Simulation summary

Crystal & Space group & System & Theory & Remark & Result \\
\hline
MgIrZn2 & I4/mmm & (100) surface, 7.6 Å film & MS-PBEl & - & work function 4.07 eV \\
beta-Sr2SiO4 & No. 14 & Rb substitutional on Sr (8-fold site), 1 of 8 replaced & DFT-PBEsol & - & substitution energy 5.21 eV \\
Ca2AuGa & No. 225 & Si substitutional on Ga, 1 of 8 replaced & DFT-HSE06 & - & substitution energy 0.15 eV \\
D022 VAl3 & No. 139 & Re substitutional on Al (site 2 of 2), 1 of 27 replaced & DFT-PBEsol & - & substitution energy 1.52 eV \\
IrO2 & No. 136 & (100) surface plane, thickness t = 6.7 Å & DFT-PBEsol & - & surface energy 2.25 J/m2 \\
ordered Sr0.5Ca0.5Mg3 & No. 123 & - & DFT-r2SCAN & - & formation energy -0.03 eV/atom \\
K4I3Cl & Pm-3m & - & MS2 & doubtful: it includes the strain energy of another functional's geometry & energy of mixing from KCl and KI in the Fm-3m structure 35.79 meV/atom \\
GaBPAs & No. 160 & Zn substitutional on Ga, ε_biaxial = -1.2%, strain plane (0001) in the ordered-cell basis, doping level 1/7 & DFT-HSE06 & - & calculated widest gap near the Fermi level 1.030 eV; calculated gap between filled and empty levels 0.000 eV \\
ordered W0.5Mo0.5O3 & No. 6 & - & r2SCAN+rVV10 & - & volume 12.3 Å³/atom \\
ZrPdAg & P63/mmc & (11-20) surface, 9.4 Å film & SCAN+rVV10 & - & work function 4.17 eV \\
Sr3SSe2 & No. 164 & (11-20) surface plane, thickness t = 4.3 Å & HISS & - & calculated smallest direct gap 3.602 eV \\
Co & P6/mmm & (11-20) surface, 9.7 Å film & DFT-HSE06 & - & magnetic moment 1.93 μB/atom \\
SbTe & No. 164 & Cr substitutional on Sb (site 3 of 3), 1 of 18 replaced & DFT-r2SCAN & doubtful: the moment doesn't fit the electron count, so bands are partly filled on this k-mesh & net spin moment of the cell 3.222 μB; largest spin moment on one atom 3.693 μB \\
Hf3S4SeTe & No. 8 & - & PET-OMat-S (machine-learned potential) & doubtful: it includes the strain energy of another functional's geometry & formation energy -1.41 eV/atom \\
MgSc2MoO6 & No. 146 & neutral Sc self-interstitial, 40 atoms per supercell & DFT (LDA) & - & net spin moment of the cell 9 μB; largest spin moment on one atom 1.176 μB \\
HfTiCu & No. 107 & (110) surface plane, thickness t = 10.7 Å & HISS & - & density of states within about 0.2 eV of the Fermi level 0.679 states/eV per atom \\